crystal	symmetry	system	theory	remark	result
isolated system of one neutral carbon atom and one neutral germanium atom	-	lowest electronic state found, relative to the separate atoms	scalar-relativistic ωB97M-V	not checked against measurements	interaction energy at a separation of 1.5 Å -1.804 eV
Gd-doped, O-deficient tetragonal HfO2 (P42/nmc) with Gd on 6.25% of cation sites and compensating vacancies on 1.56% of O sites	-	clamped to the polar phase's (001) plane at -2% biaxial strain, in its own lowest orientation, one quasi-random Hf30Gd2O63 cell	DFT (LDA)	not checked against measurements	average high-frequency dielectric constant ε_∞ 5.19
cubic Al (aluminum)	Fm-3m, No. 225	in tension along [110], other stresses relaxed	RPBE	the same calculation in r2SCAN missed its lab check	ideal tensile strength σ_ideal at the first Cauchy stress maximum 4.50 GPa
cubic Rh (rhodium metal)	Fm-3m, No. 225	Rh-site Pb at the (111) ISF	RPBE on r²SCAN geometries	not checked against measurements	E_seg at the site nearest the fault plane, negative for binding -0.086 eV
antipolar orthorhombic (Pbca) ZrO2 doped with 3.12 cat.% Sr, charge-compensated by oxygen vacancies on 1.56% of the O sites	-	clamped to the polar phase's (001) plane at -3% biaxial strain, in its own lowest orientation, one quasi-random Zr31SrO63 cell	r²SCAN+rVV10	-	V/N_cation 33.49 Å^3; average biaxial film stress σ_f (compressive negative) -3.7 GPa
La,Al-codoped t-Hf0.5Zr0.5O2 (P42/nmc) with 3.12% La and 3.12% Al on the cation sublattice and 1.56% of O sites vacant for charge compensation	-	stress-free, one quasi-random Hf15Zr15LaAlO63 cell	r²SCAN+rVV10	the tetragonal cell is distorted, and is tetragonal only on average	ECN of La 8.9; mean bond length at La sites 2.516 angstrom; ECN of Hf 6.8; mean bond length at Hf sites 2.143 angstrom; ECN of Zr 6.6; mean bond length at Zr sites 2.139 angstrom
dissociation of adsorbed Al(N(CH3)2)2F into adsorbed Al(N(CH3)2)2 and F on Al-terminated Al3Ti(110)	-	-	r²SCAN+rVV10//rev-vdW-DF2	the same calculation in rev-vdW-DF2 missed its lab check	activation energy from the adsorbed reactant 0.71 eV; TS energy vs. gas-phase reactant -2.37 eV
aqueous cleavage of the In-N bond of [In(OH)3-NH2]⁻ (a cluster model of InN in an alkali) by H2O2 (keeping its O-O bond)	-	3 further explicit waters, etchant at 1 mol/L, a path on which the metal first binds the new group	r²SCAN-D4/SMD//B3LYP-D4	this method missed its lab check; includes the metal's uptake of water; the metal may hold too few waters	G_rel of the reactant complex (RC) at 25 °C, with the infinitely separated reactants set to zero -79.7 kJ mol⁻¹; ΔG‡(TS1) relative to separated reactants (In–O formation + 2 H transfers, 25 °C) -69.2 kJ mol⁻¹; intermediate free energy referenced to the free reactants (bond not yet broken, entering group other than water bonded to the metal, 25 °C) -80.3 kJ mol⁻¹; Gibbs free energy of TS2 (In–N bond cleavage) relative to the separated reactants at 25 °C -44.1 kJ mol⁻¹; Gibbs free energy of the product complex relative to the separated reactants at 25 °C -53.8 kJ mol⁻¹
CH3CH(CH2)NC(CH3)NC(CH2)CH2(a) → CH3C(N)NC(CH2)CH2(a) + CH3CHCH2(a) on the copper (111) surface	-	-	r²SCAN+rVV10//rev-vdW-DF2	not checked against measurements	ΔE of reaction with adsorbates at infinite separation 0.53 eV
a-In2O3	-	In atom (neighbours O at 2.02, 2.11, 2.16, 2.20 and 2.47 Å; nearest metal In at 3.12 Å; 2.2 Å from the defect) at an O vacancy (charge +2; the missing O was bonded to 4 In; nearest metals In at 2.2 Å, In at 2.5 Å, In at 2.9 Å, In at 3.0 Å and In at 3.6 Å)	DFT-r2SCAN	not checked against measurements; a learned potential made the glass; without the cell's charged background, about 0.2 eV higher per unit of positive charge; with the core hole its sign may differ	initial-state contribution to the In 1s binding energy shift from the average over In atoms in the defect-free film 0.96 eV; change in the atom's initial-state In 1s binding energy on introducing the defect 0.69 eV
[Mg(C5H7O2)(H2O)4]⁺ in aqueous solution	-	octahedral, singlet, ligand bound by 2 carbonyl O; ligand, in any protonation state: acetylacetonate	B3LYP-D4/C-PCM with no outer waters	-	shortest bond length from Mg to the ligand's carbonyl O 2.014 Å; longest bond length from Mg to the ligand's carbonyl O 2.020 Å; shortest magnesium–water bond length 2.093 angstrom; longest Mg–O(aqua) distance 2.122 angstrom
H-terminated 4H-SiC(0001) (one H per surface Si)	-	O atom (in OH; bonded to H, and to Si of the surface; donating an H bond to O) of reacted O3 (split into OH (with H from the slab, on Si) and HO2 (with H from the slab, on Si)), coverage 1.02 per nm²	r²SCAN+rVV10	other products may be lower	internuclear distance of the oxygen-hydrogen bond 0.97 angstrom; r(O_ads–Si_surf) 1.64 angstrom; donated H-bond length (H···O) 2.07 angstrom; vertical offset Δz from the highest non-H atom of the pre-adsorption surface 1.6 angstrom
bcc Mo(110) / Ta-terminated CuAl2-type Ta2Si(110) junction	-	listed from the bottom up, matched at 10:3 surface cells, strained by up to 2%, each crystal's close-packed rows turned from the last one's by 1°	RPBE	the same calculation in r2SCAN missed its lab check; an idealized interface	Mo/Ta2Si work of adhesion, Mo lower and Ta2Si upper 3.52 J m⁻²
hexagonal TaN (tantalum nitride)	P-6m2, No. 187	titanium diffusion by exchange with a vacancy, on Ta's site, paired with a vacancy of Ta, rich limits set by the pure elements or spontaneous vacancies, ignoring other compounds	RPBE on r²SCAN geometries	the same calculation in r2SCAN missed its lab check; a lower path may be missing; diffusion in real samples may be far faster	activation energy of diffusion with equilibrium vacancies, Ta-rich 6.40 eV; activation energy of diffusion with equilibrium vacancies, N-rich 4.51 eV
rhombohedral InGaZnO4 (R3m) with Tl substituting for 11.1% of the Ga (1.4×10²¹ dopants per cm³)	-	crystal with Ga and Zn in separate layers, periodic array of neutral dopants, at the undoped r2SCAN lattice, no spin-orbit coupling	HSE06 on r²SCAN geometries	not checked against measurements	host-band free-carrier count per dopant 0.00; theoretical bandgap of the undoped material 2.995 eV; theoretical energy gap between the highest occupied and lowest unoccupied bands of the doped cell on the k-point mesh 2.794 eV
Y-doped, O-deficient Pca2_1 ZrO2 with Y on 6.25% of cation sites and O vacancies on 1.56% (charge-compensating) plus 1.56% (uncompensated) of the O sites	-	stress-free, one quasi-random Zr30Y2O62 cell, uniform polarization reversal with the polar and spacer layers swapping roles	HSE06 on r²SCAN+rVV10 geometries	not checked against measurements	polarisation switching barrier 30.2 meV per formula unit
beta-Ga2O3	C2/m	Ni on Ga's site, on the Ga site with 6 O neighbours at a mean 2.00 Å, net spin 0 μB at charge +1 and 1 μB at charge 0	DFT-HSE06	-	(+1/0) CTL above the VBM 1.04 eV; (+1/0) CTL below the CBM 3.17 eV
Si (Fd-3m) doped with 0.463 at.% substitutional Ge (2.3×10²⁰ cm⁻³)	-	periodic array of neutral dopants, at the undoped r2SCAN lattice, no spin-orbit coupling	LAK on r²SCAN geometries	not checked against measurements; the relaxation didn't fully converge	electron–dopant coupling strength (RMS matrix element × cell volume, Δk = 0.39 Å⁻¹, 0.00 eV from the CB edge) 11 eV Å³
Si	Fd-3m	Sc on Si's site at the coherent twin boundary on (111), charge -1, relative to its site in the bulk	HSE06 on r²SCAN geometries (VASP)	not checked against measurements; a lower structure may be missing	segregation energy in a hexagonally stacked layer 1.2 Å from the fault centre -0.043 eV; segregation energy in a cubic-stacked layer 2.0 Å from the fault centre -0.041 eV
interstitial H in a stack of orthorhombic Hf0.5Zr0.5O2 between TiN(111) electrodes with 5.6 more O per nm²	-	2.5 Å from the electrode's outer plane at interface 1, 6.3×10¹³ per cm²	LAK	one site in one model; not checked against measurements	formation energy with E_F at the electrode Fermi level, relative to H2 molecules 0.28 eV
uncoated TiN(100) substrate	-	ordered monolayer of the phosphonic acid C11H25O3P (R-PO(OH)2 → RPO3H* + ½ H2, R = undecyl), 3.74 molecules per nm², 1 per cell	rev-vdW-DF2	not checked against measurements	energy change per molecule on reaction of the gas with the uncoated surface (negative if energy is released) -3.88 eV; monolayer formation energy per unit area from the uncoated surface and the gas (negative if favourable) -14.5 eV/nm²; substrate work function before coating 3.20 eV
Ru(0001), with a quarter layer of O in hcp hollows (2×2)	-	N atom (bonded to 2 C and Zr, and to Ru of the surface; one of 2 alike) of intact adsorbed Zr(NMe2)4, coverage 0.99 per nm²	r²SCAN ΔSCF on r²SCAN+rVV10 geometries	its lab check passed, but had no case like this	binding energy of the N 1s photoemission line (zero at the Fermi level, calibrated using one measured line) 397.50 eV
amorphous indium-zinc oxide (1:3 In:Zn)	-	Zn atom (bonded to 4 O; 3.12 Å from the defect) at an O vacancy holding one H (charge +1; as H on metal; the missing O was bonded to 2 In and 2 Zn; nearest metals In at 2.1 Å, Zn at 2.2 Å, In at 2.5 Å, Zn at 2.7 Å and Zn at 2.7 Å)	LAK on r²SCAN geometries	such values missed their lab check; a learned potential made the glass; the sign means little, as η is near 1	nuclear quadrupole coupling constant C_Q of ⁶⁷Zn 19.7 MHz
the reaction MoOI* → MoO* + I* on Si-terminated hexagonal MoSi2(10-11)	-	-	harmonic transition-state theory on RPBE//rev-vdW-DF2	the surface itself rearranges	300 °C reverse rate constant per site at unit coverages, log10(k/s⁻¹) 8.8